PtSi2 (Cmce, No. 64) / HSE / E_f -0.42 eV per atom
Ga2MgGeO6 (R3, No. 146) / WC / E_f -2.06 eV per atom
Lu2Cl3I3 (P-6) / LDA (remark: doubtful: it includes the strain energy of another functional's geometry) / E_f -1.99 eV per atom
Al9WNbHf (Fmm2, No. 42) / rev-vdW-DF2 / E_f -0.32 eV per atom
Sc3CaN (Pm-3m, No. 221) / PET-OMat-S (machine-learned potential) / E_f -0.46 eV per atom
VCdAg2Te4 (I-42m, No. 121) / TM / E_f -0.03 eV per atom
Pt3CoSi8 (Pm-3m, No. 221) / LDA / E_f -0.54 eV per atom
GaLuZnSe2STe (P1, No. 1) / r²SCAN / E_f -1.04 eV per atom
LaNbO4 (I41/amd) / HSE / E_f -3.22 eV per atom
RbNaCdO2 (C2/m) / rev-vdW-DF2 (remark: doubtful: it includes the strain energy of another functional's geometry) / E_f -1.28 eV per atom
ScTi5 (P-62m) / HSE (remark: doubtful: it includes the strain energy of another functional's geometry) / E_f 0.03 eV per atom
HfGeTe (P4/nmm) / MACE-MPA-0 (machine-learned potential) / E_f -0.70 eV per atom
In3Al5P6Bi2 (R3m, No. 160) / PET-MAD-S 1.6 (machine-learned potential) / E_f -0.35 eV per atom
Al2InLi3Se6 (I-4, No. 82) / LDA (remark: doubtful: it includes the strain energy of another functional's geometry) / E_f -1.00 eV per atom
Fe2CdSiP (I4mm, No. 107) / r2SCAN+rVV10 / E_f -0.04 eV per atom
In2Ga2As3Sb (R3m) / r²SCAN / E_f -0.34 eV per atom